- reaction ZrCp2Cl* → ZrCpCl* + (Cp)* on Al-terminated D023-ZrAl3(110): RPBE//rev-vdW-DF2 (remark: the barrier may be far too high, as the path may not begin at the reactant's lowest pose) activation barrier relative to the adsorbed reactant 0.99 eV
- amorphous In-Zn oxide (In:Zn = 2:1), Zn atom (bonded to 4 O at 1.93 to 2.09 Å), defect-free, quenched sample 5: LAK on r²SCAN geometries (remark: such values missed their lab check; a learned potential made the glass) ⁶⁷Zn quadrupolar coupling constant C_Q 29.5 MHz
- single gold adatom at the B-type step edge, with its triangular microfacet, on rhenium (0001): PBEsol (remark: the same calculation in r2SCAN+rVV10 missed its lab check on metal adatoms) adsorption energy at the base of the step, with respect to an isolated atom (negative means binding) -4.284 eV
- gaseous Co(MeCp)(chd), name: (1,3-cyclohexadiene)(methylcyclopentadienyl)cobalt: binary-encounter-Bethe (BEB) theory on G0W0 levels//ωB97X-D3(BJ) (remark: not checked against measurements) peak electron-impact total ionization cross section (TICS) 35.3 Å², position of the maximum in the electron ionisation cross-section 77 eV
- wurtzite GaN in P6₃mc, Fe–Zn complex (FeGa–ZnGa), μ_tot(q = 0) = 4 μB, μ_tot(q = -1) = 5 μB, q = 0 in a metastable atomic configuration: DD-r²SCAN (remark: such values missed their lab check) PL FWHM (0 K, electron capture, initial charge 0) 0.39 eV, free-to-bound emission linewidth at 0 K (hole capture in charge state -1) 0.32 eV
- CH₂OH on Cl-precovered Mo(110) (5.3 Cl/nm²), in-plane cell area 1.12 nm²: r²SCAN+rVV10//rev-vdW-DF2 (remark: the same calculation in rev-vdW-DF2 missed its lab check on clean surfaces; the layer rearranges into a higher form than its reference, and a lower one may exist) formation energy w.r.t. CH₄(g) + H₂O(g) + H₂(g) 1.17 eV, change in adsorption energy relative to the clean surface (positive = weaker binding) 0.71 eV
- F-exchanged Ge(100)-(2×1):H (one H per dimer atom) with 0.8 H per nm² converted to F, surface area of 1.28 nm² per cell: r²SCAN+rVV10 (remark: this method missed its lab check on level shifts) energy of the highest occupied electronic state in the slab's upper half, with the vacuum level at zero -5.21 eV, LUMO level of the upper half of the slab relative to vacuum -3.82 eV
- zircon (O₄SiZr), Y–H complex (Y_{Zr}–Hᵢ), spin-1/2 center with charge -1 and roughly C1 symmetry: r²SCAN on HSE06 geometries (remark: this charge is never the stable one) total net spin on hydrogen atoms 0.02 electrons, total net spin on oxygen atoms 0.20 electrons, total net spin on silicon atoms 0.02 electrons, total net spin on yttrium atoms 0.00 electrons, total net spin on zirconium atoms 0.76 electrons
- reaction CH3OH* → CH3* + OH* on Ru(0001) precovered with 1.3 dmbd per nm², 1.59 nm² cell, dmbd: 2,3-dimethylbutadiene: optB88-vdW//rev-vdW-DF2 (remark: the same calculation in rev-vdW-DF2 missed its lab check on clean surfaces' barriers; only an estimate, as no saddle converged; the clean surface's cell may differ in width) ΔE_TS relative to the clean surface (gas-phase reference for both) -0.28 eV
- amorphous phase of In-Ga-Zn-O with 1:3:6 cation stoichiometry, In atom (neighbours O at 2.02, 2.13, 2.14, 2.23 and 2.29 Å; nearest metal Zn at 3.00 Å; 4.92 Å from the defect) at an O vacancy with one H 2.4 Å away (charge 0; as H on metal; the missing O was bonded to 1 Ga and 2 Zn; the metals nearest to the vacant site are Zn at 1.6 Å, Ga at 1.8 Å, Ga at 2.7 Å, Zn at 2.9 Å and Zn at 3.4 Å): HSE06 on r²SCAN geometries (remark: a learned potential made the glass; this form is never the stable one in HSE06) s contribution to the local spin moment in the PAW sphere 0.002 electrons, p component of the local spin magnetization in the PAW sphere 0.002 electrons, spin-up minus spin-down d occupation in the atom's PAW sphere 0.001 electrons
- O-vacancy center near the dielectric/semiconductor interface of HfO₂/SiO₂/s-Si₀.₅Ge₀.₅(001) (strained to Si), 0.3 Å into the Si0.5Ge0.5 from interface 1, the upper (001) face of Si0.5Ge0.5 against SiO2, total charge 0, reaction: Si-Si + HF → Si-F + H-Si: HISS + transition-state theory with a kT/h prefactor (remark: one path at one site in one model; an end point may not be fully relaxed; more than one step, with one saddle converged; not checked against measurements) order of magnitude, log10(k/s⁻¹), of the forward rate with zero-point vibrational energy correction at 125 °C -0.5, order of magnitude, log10(k/s⁻¹), of the forward rate with zero-point vibrational energy correction at 400 °C 5.2, log10(k_reverse [s⁻¹]) at 125 °C, incl. ZPE -10.9, log10(k_reverse [s⁻¹]) at 400 °C, incl. ZPE -0.9
- beta-Si₃N₄ (0001) (clean surface), surface N atom (bonded to 2 Si, and to Al of the adsorbate; 0.2 Å below the adsorbate-free surface's top heavy atom; N-Si 1.68 to 1.70 Å, N-adsorbate Al 1.98 Å) beside the adsorbed product of the step AlMe2(OiPr) → AlMe(OiPr)* + Me*, 0.67 nm⁻² coverage: HSE06 ΔSCF on r²SCAN+rVV10 geometries (remark: its lab check passed, but had no case like this; the surface is metastable, as it has a lower form; the product may have lower forms) E_B(N 1s) (adsorbate-free surface E_vac = 0, calibrated to one experimental line) 401.94 eV, N 1s core-level shift with respect to the substrate line -0.72 eV